Simulation summary

- Si0.5Ge0.5(100) with Si–OH and Ge–H on each Si–Ge dimer, placed on alternate sides of the dimer row, reaction O-H* + AlMe3 → O-AlMe2* + CH4 (first ligand exchange), 1.22 nm² slab cell: HSE06-D3(BJ)//r2SCAN+rVV10 (remark: not checked against measurements; one random arrangement of the alloy) precursor-state adsorption energy before reaction (negative = bound) -1.45 eV, overall reaction energy, from separated reactants to separated products -2.16 eV, E(adsorbed products) − E(separated reactants), before desorption -2.32 eV, energy of desorption of the gaseous product 0.16 eV
- surface-hydroxylated α-Al2O3(0001) with bridge-bonded OH at an areal density of 15.3 nm⁻², band of the twist of CH2 bonded to C and Ru (mixed with the rock of CH3 bonded to C; rock of CH2 bonded to C and Ru; one mode per cell) at the reacting site after the step Ru(dmbd)(CO)3 → Ru(dmbd)(CO)2* + CO (dmbd = 2,3-dimethylbutadiene), lateral cell size 1.4 nm²: r2SCAN+rVV10 (remark: not checked against measurements; the product may have lower forms) infrared band strength per cell for out-of-plane polarisation 1.5 km/mol
- orthorhombic (Pca2_1) Hf0.5Zr0.5O2(001) ferroelectric capacitor with Ta-terminated TaN(111) electrodes at zero bias, t = 8 cation layers, ordered alloy, B1 TaN strain-matched to the film, abrupt monodomain model, P = 0 for cubic fluorite, 1/2 excess H per outermost cation at the top interface, P pointing from bottom to top: spin-polarized r2SCAN+rVV10 on geometries relaxed without spin (remark: the same calculation in HSE06 missed its lab check; an electrode reconstructed) n-type Schottky barrier with polarisation pointing away from the interface 1.02 eV, electron barrier height for polarization directed toward the interface 0.97 eV, hole Schottky barrier height with polarization pointing away from the interface 3.61 eV, p-type Schottky barrier with polarisation pointing towards the interface 3.66 eV
- aqueous HF2⁻ attack on the In-O bond joining In(OH)2(H2O) and OSn(OH)3 in a cluster model of an In/Ga/Zn/Sn oxide like IGZO or ITO, 1 M etchant, 3 more waters treated explicitly, bond from the metal to the incoming group forms first: ωB97M-V/C-PCM//B3LYP-D4 (remark: this method missed its lab check; includes the metal's uptake of water; the metal may hold too few waters; forms with a further bridge, which can be much lower, were left out) G_rel of the reactant complex (RC) at 25 °C, with the infinitely separated reactants set to zero -98.8 kJ/mol, G_rel of the In–F bond-forming, H-transfer transition state TS1 (25 °C, zero at separated reactants) -95.3 kJ/mol, relative free energy of the second TS (reference: separated reactants), In–F bond forming as the In–O bond breaks, 25 °C -112.4 kJ/mol, Gibbs free energy of the second intermediate (bond intact, new non-water ligand on the metal) relative to the separated reactants at 25 °C -174.5 kJ/mol, Gibbs energy ΔG of the In–O bond-breaking transition state TS3 at 25 °C referenced to infinitely separated reactants -115.5 kJ/mol